DFT results

We ran BLYP on ordered Ge1.5Si1.5C (Pmm2) and found that its density of states within about 0.4 eV of the Fermi level is 0.052 states/eV per atom. When Ta2MoMn (P4/mmm) is calculated with N12, the density of states within about 0.4 eV of the Fermi level is 0.656 states/eV per atom. When a neutral S vacancy (site 1 of 3) in Ba2Sn3S8 (C2/m) (26-atom cell, from the pure elements) is calculated with rev-vdW-DF2 (remark: doubtful: it includes the strain energy of another functional's geometry), the defect formation energy is 1.68 eV. We ran GGA-PBEsol on the (010) TiNbMo4 surface (Cmmm) (14.3 Å film) (remark: doubtful) and found that its density of states within about 0.2 eV of the Fermi level is 1.156 states/eV per atom. When the (010) surface of MgCd4Se2Te3 (Cm) (8.9 Å film) is calculated with GGA-PBEsol, the calculated smallest direct gap is 1.588 eV. We ran GGA-PBEsol on tin on the molybdenum site in A15 Mo3Ge (1 in 24) and found that its substitution energy is 2.73 eV. When the (10-10) Ag2V3S6Te surface (P-62m) (9.4 Å film) is calculated with SevenNet-0 (machine-learned potential), the surface energy is 0.65 J/m². We ran GGA-PBEsol on VCr4Al (P4/mmm) and found that its lowest optical phonon at the zone centre (negative if imaginary) is 129.9 cm⁻¹. When SrCaMgPAs (Cmc21) is calculated with r²SCAN, the calculated widest gap near the Fermi level is 1.542 eV and the calculated gap between filled and empty levels is 1.542 eV. We ran LDA on a 2D sheet of Hf3SnS8 (P2/m) (2 layers) and found that its calculated smallest direct gap is 1.252 eV. We ran r²SCAN on In3Ga3P2Sb4 (C222) and found that its volume is 28.7 Å³ per atom. When a sheet of Ge2SnF8 (C2/m) (1 layer) is calculated with LDA (remark: doubtful: it includes the strain energy of another functional's geometry), the energy of formation is -2.42 eV per atom. When strontium on the lanthanum site (6-fold site) in La3Pt9AlB2 (P-3m1) (1 in 6) is calculated with r2SCAN+SOC (remark: doubtful: it includes the strain energy of another functional's geometry), the substitution energy is 0.84 eV. When a sheet of W2Mo3S9Se (Cm) (1 layer) is calculated with PET-OMat-S+D3(BJ) (machine-learned potential), the energy of formation is -0.86 eV per atom. We ran r2SCAN+D3(BJ)-ATM on barium on the cesium site in Cs2ZrBr5I (I4mm) (1 in 8) and found that its net spin moment of the cell is 1 μB and its largest spin moment on one atom is 0.282 μB. When a neutral silver-on-yttrium antisite defect in Ca3Y3AgS8 (R-3m) (30-atom cell) is calculated with r²SCAN, the mean outward shift of the defect site's first shell of neighbours is 0.073 Å and the largest shift of a host atom is 0.372 Å. We ran HSE12s on RbKAg2Te2 (P-3m1) and found that its calculated band gap is 1.38 eV. When Re substituting for Ge in GeS2 (P42/nmc) (1 in 8) is calculated with r²SCAN (remark: doubtful: it includes the strain energy of another functional's geometry), the substitution energy is 1.21 eV. We ran GGA-PBEsol on the (10-11) Ni3Sn2 surface (R-3m) (17.6 Å film) and found that its work function is 4.54 eV. We ran HSE on a (100)-oriented slab of Ta2WMn (about 9 Å thick ({110} on the underlying cubic axes)) and found that its work function is 4.80 eV. When a neutral zinc-on-beryllium antisite defect (site 1 of 3) in Be3CdZn3S7 (R3m) (42-atom cell, from the pure elements) is calculated with BEEF-vdW (remark: doubtful: it includes the strain energy of another functional's geometry), the defect formation energy is 0.31 eV. When LaY2Mn4Sn4 (Immm) is calculated with r²SCAN, the density of states within about 0.4 eV of the Fermi level is 0.618 states/eV per atom, the spin polarisation near the Fermi level is -52.29 %, the largest spin moment on one atom is 4.103 μB and the energy of mixing from La3Mn4Sn4 and Y3Mn4Sn4 in the Immm structure is -10.29 meV/atom. When a neutral chromium-on-iridium antisite defect (site 1 of 2) in CrIr2Rh (I-4m2) (32-atom cell) is calculated with HSE, the density of states within about 0.4 eV of the Fermi level is 0.618 states/eV per atom and the spin polarisation near the Fermi level is 22.24 %. When LaCuIn3 (Fmm2) is calculated with r²SCAN, the elastic Debye temperature is 233.9 K.